{"formula": "CsIrS2", "sg": "P63/mmc", "xc": "DD-r2SCANH", "calculated energy gap [eV]": 2.16}
{"formula": "NaIBr6", "sg": "R-3", "xc": "vdW-DF-C09", "remark": "doubtful", "electron effective mass [mₑ]": 1.38}
{"formula": "InAl5As3Sb3", "sg": "P3m1", "case": "(11-20)-plane biaxial strain: -1.5%", "xc": "PET-OMAD-S (machine-learned potential)", "average volume per atom [Å³/atom]": 26.3}
{"formula": "CaAl2O4", "sg": "Cmcm", "xc": "PBEsol", "bulk modulus [GPa]": 190}
{"formula": "Ta6BSi2", "sg": "P-62m", "xc": "r2SCAN", "average volume per atom [Å³/atom]": 15.3}
{"formula": "ZrSn2S3Se3", "sg": "P3m1", "case": "-0.75% [11-20] uniaxial strain", "xc": "r2SCAN+D3(BJ)", "wavenumber of the lowest-lying optical phonon at the Brillouin zone centre (negative if imaginary) [1/cm]": 20.36}
{"formula": "In2Ga3P3As2", "sg": "R3m", "xc": "r2SCAN", "calculated energy gap [eV]": 0.59}
{"formula": "TiV3CN3", "sg": "Pm-3m", "xc": "PBEsol", "wavenumber of the lowest-lying optical phonon at the Brillouin zone centre (negative if imaginary) [1/cm]": 189.1}
{"formula": "Sr2Y2AgAuSe6", "sg": "Amm2", "xc": "HSE06", "wavenumber of the lowest-lying optical phonon at the Brillouin zone centre (negative if imaginary) [1/cm]": 17.85}
{"formula": "WNi2Al", "sg": "P63/mmc", "xc": "WC", "average volume per atom [Å³/atom]": 12.8}
{"formula": "V2Au", "sg": "C2/m", "case": "-2.4% uniaxial deformation along [001], cell otherwise fixed", "xc": "HSE06", "calculated energy gap [eV]": 0.00}
{"formula": "TiNbCu6", "sg": "P4/mmm", "xc": "PBEsol", "elastic stiffness constant C33 [GPa]": 195.6, "elastic stiffness constant C44 [GPa]": 102.9, "Hill-averaged Poisson ratio": 0.364, "longitudinal wave speed cL in a polycrystal [km s⁻¹]": 5.309, "polycrystalline transverse sound velocity [km s⁻¹]": 2.455, "θD from elastic constants [K]": 353.1}
{"formula": "InGa5P4As2", "sg": "P3m1", "case": "on the lattice of InAl5P4As2", "xc": "PBEsol", "wavenumber of the lowest-lying optical phonon at the Brillouin zone centre (negative if imaginary) [1/cm]": 35.95}
{"formula": "Cu2CdSnS2Se2", "sg": "C2", "case": "(001)-plane biaxial strain: +1.5%", "xc": "r2SCAN+rVV10", "strain energy Es [meV/atom]": 2.621, "average in-plane stress (σxx + σyy)/2 (tensile > 0) [GPa]": 1.244}
{"formula": "Y2Mn2CoRuGe4", "sg": "C222", "xc": "MVS", "net magnetic moment μ [μ_B/atom]": 0.77}
{"formula": "LaPdZn2Si", "sg": "Imm2", "xc": "WC", "average DOS within approximately ±0.2 eV of the Fermi level [states/eV per atom]": 0.531}